formula & space group & functional & result \\
\hline
Ba2ZnN & Pnma & r2SCAN+rVV10 & average net Bader charge per Ba atom 1.18 e; average net Bader charge per Zn atom -0.66 e; average net Bader charge per N atom -1.70 e \\
Sr₂CuGe₂Si & Fmmm & r2SCAN & average net Bader charge per Sr atom 1.38 e; average net Bader charge per Cu atom -0.42 e; average net Bader charge per Ge atom -0.87 e; average net Bader charge per Si atom -0.61 e \\
Na₅Zr₂F₁₃ & C2/m & r2SCAN & average net Bader charge per Na atom 0.91 e; average net Bader charge per Zr atom 2.87 e; average net Bader charge per F atom -0.79 e \\
CaPt₂Si₃ & C2/m & r2SCAN & average net Bader charge per Ca atom 1.41 e; average net Bader charge per Pt atom -1.64 e; average net Bader charge per Si atom 0.62 e \\
In₂NbCl₆ & P2₁/c & r2SCAN+rVV10 & average net Bader charge per In atom 0.85 e; average net Bader charge per Nb atom 2.18 e; average net Bader charge per Cl atom -0.64 e \\
K2TaO3F & I4mm & r2SCAN & average net Bader charge per K atom 0.86 e; average net Bader charge per Ta atom 2.99 e; average net Bader charge per O atom -1.29 e; average net Bader charge per F atom -0.85 e \\
YMgPd & P6̄2m & r2SCAN & average net Bader charge per Y atom 1.59 e; average net Bader charge per Mg atom 1.33 e; average net Bader charge per Pd atom -2.91 e \\
ScPtSi & P6̄2m & r2SCAN & average net Bader charge per Sc atom 1.60 e; average net Bader charge per Pt atom -1.50 e; average net Bader charge per Si atom -0.10 e \\
V5Mo4Cr2 & P-1 & r2SCAN & average net Bader charge per V atom 0.39 e; average net Bader charge per Mo atom -0.44 e; average net Bader charge per Cr atom -0.09 e \\
tetragonal zirconium oxide sulfide & P4/nmm & r2SCAN & average net Bader charge per Zr atom 2.45 e; average net Bader charge per O atom -1.32 e; average net Bader charge per S atom -1.13 e \\
claudetite (As2O3) & P21/c & r2SCAN+rVV10 & average net Bader charge per As atom 1.81 e; average net Bader charge per O atom -1.21 e \\
CaCeCu₂Ge₂ & P3̄m1 & r2SCAN & average net Bader charge per Ca atom 1.42 e; average net Bader charge per Ce atom 1.51 e; average net Bader charge per Cu atom -0.40 e; average net Bader charge per Ge atom -1.06 e \\
epsilon-NbN & P63/mmc & r2SCAN & average net Bader charge per Nb atom 1.77 e; average net Bader charge per N atom -1.77 e \\
TiPdZn & Ama2 & r2SCAN & average net Bader charge per Ti atom 1.32 e; average net Bader charge per Pd atom -1.07 e; average net Bader charge per Zn atom -0.25 e \\
CaAlGeF & P4/nmm & r2SCAN & average net Bader charge per Ca atom 1.60 e; average net Bader charge per Al atom 1.77 e; average net Bader charge per Ge atom -2.49 e; average net Bader charge per F atom -0.88 e \\
CaMg3Cu8 & R3m & r2SCAN & average net Bader charge per Ca atom 1.29 e; average net Bader charge per Mg atom 1.53 e; average net Bader charge per Cu atom -0.73 e \\